Computed values

triclinic VNICl₃ (space group P1̄) was studied in r2SCAN+U+rVV10, where its mean vibrational wavenumber of the V sublattice equals 305 1/cm, its mean vibrational wavenumber of the N sublattice equals 544 1/cm, its mean vibrational wavenumber of the I sublattice equals 85 1/cm and its mean vibrational wavenumber of the Cl sublattice equals 189 1/cm.